Simulation summary

LC-ωPBE-D3(BJ)/SMD//B3LYP-D4 run on the aqueous cleavage of the Si-H bond of Si(SiH3)2F-H (a cluster model of silicon) by water, 3 further explicit waters, in pure water, associative path (remark: this method missed its lab check) finished: Gibbs free energy of activation ΔG‡ at 25 °C for the greatest climb from the reactants or any previously reached minimum = 73.9 kJ mol⁻¹, log10(k_Eyring/s⁻¹) per bond at 25 °C in pure water = -0.2
ωB97M-V/SMD//B3LYP-D4 run on cleavage of the Si–N bond of the silicon nitride cluster model Si(NH2)F2-NHSiH3 by HF in aqueous solution, 3 further explicit waters, etchant at 1 mol/L, associative path (remark: this method missed its lab check; ωB97M-V's Si-N barriers are far below those from measured etch rates) finished: Gibbs free energy of activation ΔG‡ at 25 °C for the greatest climb from the reactants or any previously reached minimum = 38.6 kJ mol⁻¹, log10 of the Eyring rate constant per bond (s⁻¹) at 25 °C and 1 M etchant = 6.0, log10 of the bimolecular Eyring rate constant per bond (L mol⁻¹ s⁻¹, 25 °C, dilute limit) = 6.0
ωB97M-V/C-PCM//B3LYP-D4 run on wet-etch step in which aqueous OH⁻ breaks the Ge-Si bond of the SiGe cluster model Ge(SiH3)2(OH)-SiH3, 3 further explicit waters, etchant at 1 mol/L, an alternative to the lowest path found, associative path (remark: this method missed its lab check; rough, as a constrained structure stands in for a saddle; ωB97M-V's barriers for Ge and SiGe are far above those from measured etch rates) finished: Gibbs free energy of activation ΔG‡ at 25 °C for the greatest climb from the reactants or any previously reached minimum = 81.3 kJ mol⁻¹
DLPNO-CCSD(T)/CBS//B3LYP-D4 plus ωB97M-V/SMD solvation run on splitting of SiH3-OH at its Si-O bond by HF2⁻ dissolved in water, 3 further explicit waters, etchant at 1 mol/L, associative path (remark: this method missed its lab check) finished: Gibbs free energy of activation ΔG‡ at 25 °C for the greatest climb from the reactants or any previously reached minimum = 66.9 kJ mol⁻¹, log10 of the Eyring rate constant per bond (s⁻¹) at 25 °C and 1 M etchant = 1.1
r²SCAN-D4/SMD//B3LYP-D4 run on Si–N bond cleavage in Si(OSiH3)3-NHSiH3 (silicon oxynitride cluster model) via acid hydrolysis with H3O⁺ in water, 3 further explicit waters, etchant at 1 mol/L, associative path (remark: this method missed its lab check; ωB97M-V's Si-N barriers are far below those from measured etch rates) finished: Gibbs free energy of activation ΔG‡ at 25 °C for the greatest climb from the reactants or any previously reached minimum = 58.0 kJ mol⁻¹, log10 of the Eyring rate constant per bond (s⁻¹) at 25 °C and 1 M etchant = 2.6
r²SCAN-D4/SMD//B3LYP-D4 run on wet-etch step in which aqueous HF2⁻ breaks the Si-N bond of the SiBN cluster model Si(NH2)3-NHBH2, 3 further explicit waters, etchant at 1 mol/L, associative path (remark: this method missed its lab check; probably overstates the barrier, as another protonated group would leave first; a lower path may exist; ωB97M-V's Si-N barriers are far below those from measured etch rates) finished: Gibbs free energy of activation ΔG‡ at 25 °C for the greatest climb from the reactants or any previously reached minimum = 92.5 kJ mol⁻¹, log10 of the Eyring rate constant per bond (s⁻¹) at 25 °C and 1 M etchant = -3.4
r²SCAN-D4/SMD//B3LYP-D4 run on aqueous cleavage of the Si-O bond of Si(OH)3-OCH3 (a cluster model of deposited SiO2) by acid hydrolysis with H3O⁺, 3 further explicit waters, etchant at 1 mol/L, associative path (remark: this method missed its lab check; probably too high, as the hydronium must stay beside the bond) finished: Gibbs free energy of activation ΔG‡ at 25 °C for the greatest climb from the reactants or any previously reached minimum = 60.6 kJ mol⁻¹, log10 of the Eyring rate constant per bond (s⁻¹) at 25 °C and 1 M etchant = 2.2
PBE0-D3(BJ)/SMD//B3LYP-D4 run on cleavage of the Si–N bond of the silicon nitride cluster model Si(NH2)(OH)2-N(SiH3)2 by HF in aqueous solution, 3 further explicit waters, etchant at 1 mol/L, an alternative to the lowest path found, associative path (remark: this method missed its lab check; ωB97M-V's Si-N barriers are far below those from measured etch rates) finished: Gibbs free energy of activation ΔG‡ at 25 °C for the greatest climb from the reactants or any previously reached minimum = 69.9 kJ mol⁻¹
PBE0-D3(BJ)/SMD//B3LYP-D4 run on cleavage of the Si–Ge bond by aqueous F⁻ in the Si(GeH3)3-GeH3 cluster model of SiGe, 3 further explicit waters, etchant at 1 mol/L, associative path (remark: this method missed its lab check; ωB97M-V's barriers for Ge and SiGe are far above those from measured etch rates) finished: Gibbs free energy of activation ΔG‡ at 25 °C for the greatest climb from the reactants or any previously reached minimum = 119.5 kJ mol⁻¹, log10 of the Eyring rate constant per bond (s⁻¹) at 25 °C and 1 M etchant = -8.1
ωB97M-V/C-PCM//B3LYP-D4 run on cleavage of the Ge–Si bond by aqueous F⁻ in the GeH(SiH3)F-SiH3 cluster model of SiGe, 3 further explicit waters, etchant at 1 mol/L, associative path (remark: this method missed its lab check; ωB97M-V's barriers for Ge and SiGe are far above those from measured etch rates) finished: Gibbs free energy of activation ΔG‡ at 25 °C for the greatest climb from the reactants or any previously reached minimum = 136.2 kJ mol⁻¹, log10 of the Eyring rate constant per bond (s⁻¹) at 25 °C and 1 M etchant = -11.1
r²SCAN-D4/SMD//B3LYP-D4 run on wet-etch step in which aqueous H2PO4⁻ breaks the Al-N bond of the AlN cluster model Al(OH)2(H2O)-NHAl(OH)2(H2O), 3 further explicit waters, etchant at 1 mol/L, an alternative to the lowest path found, a path on which the metal first binds the new group (remark: this method missed its lab check; the metal has fewer neighbors than in many solids, so may react far more easily than its film; the metal may hold too few waters; ωB97M-V's barriers on metals are below measured ones; forms with a further bridge, which can be much lower, were left out) finished: Gibbs free energy of activation ΔG‡ at 25 °C for the greatest climb from the reactants or any previously reached minimum = 42.1 kJ mol⁻¹
PBE0-D3(BJ)/SMD//B3LYP-D4 run on aqueous cleavage of the Si-O bond of Si(OH)2-O in the ring Si(OH)2O(SiH2O)4 (a cluster model of SiO2) by HF with H3O⁺, 3 further explicit waters, etchant at 1 mol/L, its parts already together, associative path (remark: this method missed its lab check) finished: Gibbs free energy of activation ΔG‡ at 25 °C for the greatest climb from the reactants or any previously reached minimum = 66.2 kJ mol⁻¹, log10 of the reaction rate per bond in 1/s from the Eyring equation at 25 °C with the preassociated etchant complex at 1 M = 1.2